First-principles data

Formula  System  Functional  Remark  Bond cleavage energy at 0 K [eV]
gas-phase dissociation Hf(EtCp)(NMe2)2 → Hf(NMe2)2 + EtCp  -  ωB97M-V//ωB97X-D3(BJ)  not checked against measurements  4.18
the gas-phase dissociation Rh(PH3) → Rh + PH3  -  r2SCAN-D4//ωB97X-D3(BJ)  not checked against measurements; a ground state's spin is unsure; an atom's spin-orbit lowering may be too small  1.90
the gas-phase dissociation SnF3Br → SnF3 + Br  -  ωB97M-V//ωB97X-D3(BJ)  not checked against measurements  2.96
the gas-phase dissociation MgF(NH2) → MgF + NH2  -  r2SCAN-D4//ωB97X-D3(BJ)  not checked against measurements  3.29
reaction YCl<sub>3</sub>(PH<sub>3</sub>)(g) → YCl<sub>2</sub>(PH<sub>3</sub>)(g) + Cl(g)  -  B2GP-PLYP-D3(BJ)//ωB97X-D3(BJ)  not checked against measurements  5.83
dissociation of gaseous AsH<sub>2</sub>(NH<sub>2</sub>) into AsH<sub>2</sub> and NH<sub>2</sub>  -  B2GP-PLYP-D3(BJ)//ωB97X-D3(BJ)  not checked against measurements  2.65
the gas-phase dissociation HfCl2(OtBu) → HfCl2 + OtBu  -  PBE0-D3(BJ)//ωB97X-D3(BJ)  not checked against measurements  5.35
the gas-phase dissociation WCl5(NCMe) → WCl4(NCMe) + Cl  NCMe: acetonitrile  B2GP-PLYP-D3(BJ)//ωB97X-D3(BJ)  not checked against measurements  2.71
dissociation of gaseous Co(SiH<sub>3</sub>)(CO)<sub>2</sub> into Co(SiH<sub>3</sub>)(CO) and CO  -  B2GP-PLYP-D3(BJ)//ωB97X-D3(BJ)  not checked against measurements; a ground state's spin is unsure  0.94
reaction GeCl(OH)<sub>3</sub>(g) → Ge(OH)<sub>3</sub>(g) + Cl(g)  -  PBE0-D3(BJ)//ωB97X-D3(BJ)  not checked against measurements  4.05
the gas-phase dissociation In(CF3)3 → In(CF3)2 + CF3  -  ωB97M-V//ωB97X-D3(BJ)  not checked against measurements  2.54
reaction RuO<sub>3</sub>F(g) → RuO<sub>2</sub>F(g) + O(g)  -  ωB97M-V//ωB97X-D3(BJ)  not checked against measurements; unsure, as CCSD(T) disagrees  2.86
the gas-phase dissociation SiH2Et → SiH2 + C2H5  -  CCSD(T)//ωB97X-D3(BJ)  not checked against measurements  2.57
gas-phase dissociation PPhCl2 → PCl2 + Ph  -  PBE0-D3(BJ)//ωB97X-D3(BJ)  not checked against measurements  3.30
the gas-phase dissociation Co(O)H → CoO + H  -  PBE0-D3(BJ)//ωB97X-D3(BJ)  not checked against measurements  2.46
the gas-phase dissociation PdCp(NH2) → PdCp + NH2  -  ωB97M-V//ωB97X-D3(BJ)  not checked against measurements; a structure keeps a stray imaginary mode  2.07